r2SCAN with spin-orbit coupling gives PI3 in P213 a r2SCAN spin splitting at the valence band maximum of 153 meV, a conduction-band ΔSO (r2SCAN+SOC) of 0.043 eV, a conduction-band-edge spin splitting calculated with r²SCAN of 1 meV, a CBM Rashba splitting parameter calculated with r²SCAN of 0.04 eV Å and a valence-band-edge valley splitting calculated with r²SCAN of 153 meV.
PBE predicts that hexagonal Fe3GaGe2 in P6/mmm has a volume per atom of 14.6 Å³/atom.
r2SCAN+U predicts that CoHfF6 in R-3 has a formation energy of -3.43 eV/atom.
PBE gives tetragonal W2MnB2 in P4/mbm a formation energy of -0.42 eV/atom.